Calculated properties

When yttrium tritelluride (space group Cmcm) is calculated with PBE+D3(BJ), the atomic volume is 28.8 Å^3/atom.
When CuScHfTiO6 (space group R3) is calculated with PBE, the atomic volume is 11.8 Å^3/atom.